Calculated properties

Crystal  Symmetry  Theory  Result
Cs2SrMgI6  Fm-3m  r2SCAN+rVV10  electrons per atom (filled shells, Cs 5p) 6.0; band centre from the valence band top (filled shells, Cs 5p) -7.55 eV; electrons per atom (filled shells, I 5p) 5.7; band centre from the valence band top (filled shells, I 5p) -1.25 eV
LiTlSnS2  C2/m  r2SCAN+rVV10  mean Bader charge (Li) 0.87 e; mean Bader charge (Tl) 0.59 e; mean Bader charge (Sn) 0.90 e; mean Bader charge (S) -1.18 e
ordered In0.875Al0.125Sb  F-43m  GW (G0W0@r2SCAN)  calculated band gap 0.53 eV
Ba4Ce3O10  I4/mmm  HSE06  calculated least direct gap 4.42 eV; calculated band gap with spin-orbit coupling 4.04 eV; calculated least direct gap with spin-orbit coupling 4.23 eV
TlYIn2Br6  R3  r2SCAN + spin-orbit coupling  r2SCAN gap with the coupling 2.96 eV
LaPd8P2  C2/m  r²SCAN  states at the Fermi level per eV per atom of its element (La 5d) 0.36; states at the Fermi level per eV per atom of its element (La 4f) 0.049; states at the Fermi level per eV per atom of its element (Pd 4d) 0.28; states at the Fermi level per eV per atom of its element (P 3p) 0.41
NaAgTiCl6  P312  r2SCAN+rVV10  electron effective mass 5.90 electron masses
Na2Mg2BiP  P4mm  r²SCAN  nearest neighbours (Mg–P) 2.66 Å; nearest neighbours (Mg–Bi) 2.90 Å; nearest neighbours (Na–P) 3.03 Å; nearest neighbours (Na–Bi) 3.09 Å